r2SCAN meta-GGA gives neutral H_i in hexagonal N4Nb2TaZr [P-6m2] (32 atoms per supercell, pure elements as reference) a defect formation enthalpy ΔH_f of 0.58 eV. DFT (PBE) gives neutral V_Nb in orthorhombic NbO5Ta [Pmm2] (28 atoms per supercell, pure elements as reference) a defect formation enthalpy ΔH_f of 12.68 eV. LAK gives neutral V_Hf in trigonal CHfN2Ti2 [P-3m1] (24 atoms per supercell, pure elements as reference) (remark: doubtful: it includes the strain energy of another functional's geometry) a defect formation enthalpy ΔH_f of 1.75 eV. DFT (PBE) gives neutral V_As (site 2 of 7) in triclinic AlAs7In6 [P1] (28 atoms per supercell, pure elements as reference) (remark: doubtful: it includes the strain energy of another functional's geometry) a defect formation enthalpy ΔH_f of 1.96 eV.